Simulation summary

W16Nb4Ta14CsS4 (P4/mmm)
functional: r2SCAN
degree of flatness of the equilibrium particle shape: 8.84
area-weighted mean surface energy from the Wulff construction: 0.65 J/m2

scandium tantalum sulfide (Sc2TaS6) (C2/m)
functional: r2SCAN+D4
theoretical density: 3.90 g/cm^3
decomposition energy (negative if stable): 122 meV per atom
density of states at the Fermi energy: 0.36 per eV per atom